| Crystal | Space group | System | Theory | Remark | Result |
|---|---|---|---|---|---|
| BaAu2SiSe3S | P1 | n-type conduction | HSE06 with spin–orbit coupling | - | thermopower at room temperature for a doping level of 1e+18 cm⁻³ -337 uV/K; thermopower at room temperature for a doping level of 1e+19 cm⁻³ -154 uV/K; thermopower at room temperature for a doping level of 1e+20 cm⁻³ -48 uV/K |
| YAg3Se3 | R-3 | n-type conduction | HSE06 with spin–orbit coupling | - | thermopower at room temperature for a doping level of 1e+18 cm⁻³ -272 uV/K; thermopower at room temperature for a doping level of 1e+19 cm⁻³ -106 uV/K; thermopower at room temperature for a doping level of 1e+20 cm⁻³ -29 uV/K |
| Zn3P2S8 | P-4n2 | mobile holes (h⁺) | r2SCAN with spin–orbit coupling | - | thermopower at room temperature for a doping level of 1e+18 cm⁻³ 515 uV/K; thermopower at room temperature for a doping level of 1e+19 cm⁻³ 320 uV/K; thermopower at room temperature for a doping level of 1e+20 cm⁻³ 148 uV/K; thermopower at room temperature for a doping level of 1e+21 cm⁻³ 60 uV/K |
| Sr2SiSe2S2 | P21/m | n-type conduction | HSE06 with spin–orbit coupling | - | thermopower at room temperature for a doping level of 1e+18 cm⁻³ -471 uV/K; thermopower at room temperature for a doping level of 1e+19 cm⁻³ -276 uV/K; thermopower at room temperature for a doping level of 1e+20 cm⁻³ -111 uV/K; thermopower at room temperature for a doping level of 1e+21 cm⁻³ -38 uV/K |
| Ag2TiO3 | C2/c | mobile holes (h⁺) | HSE06 with spin–orbit coupling | - | thermopower at room temperature for a doping level of 1e+18 cm⁻³ 665 uV/K; thermopower at room temperature for a doping level of 1e+19 cm⁻³ 467 uV/K; thermopower at room temperature for a doping level of 1e+20 cm⁻³ 271 uV/K; thermopower at room temperature for a doping level of 1e+21 cm⁻³ 105 uV/K |
| MgZn2S3 | Cmc21 | electrons | HSE06 with spin–orbit coupling | - | thermopower at room temperature for a doping level of 1e+18 cm⁻³ -304 uV/K; thermopower at room temperature for a doping level of 1e+19 cm⁻³ -129 uV/K; thermopower at room temperature for a doping level of 1e+20 cm⁻³ -34 uV/K |
| tetragonal SrSi2 | - | mobile holes (h⁺) | r2SCAN with spin–orbit coupling | The undoped crystal's own electrons and holes change the coefficient by 10 μV/K or more up to 10²¹ per cm³ at 300 K, up to 10²¹ at 600 K and up to 10²¹ at 900 K, and the second set's often at heavier doping and lower temperature too. Those values, of which some even have their sign reversed, hang on the overlap, and on giving electrons and holes the same relaxation time. r2SCAN can close a real gap. HSE06 gives these bands no gap | thermopower at room temperature for a doping level of 1e+18 cm⁻³ -1 uV/K; thermopower at room temperature for a doping level of 1e+19 cm⁻³ -1 uV/K; thermopower at room temperature for a doping level of 1e+20 cm⁻³ -1 uV/K; thermopower at room temperature for a doping level of 1e+21 cm⁻³ 1 uV/K |
| Ca2Ge7O16 | P-4b2 | n-type conduction | r2SCAN with spin–orbit coupling | - | thermopower at room temperature for a doping level of 1e+18 cm⁻³ -371 uV/K; thermopower at room temperature for a doping level of 1e+19 cm⁻³ -184 uV/K; thermopower at room temperature for a doping level of 1e+20 cm⁻³ -55 uV/K |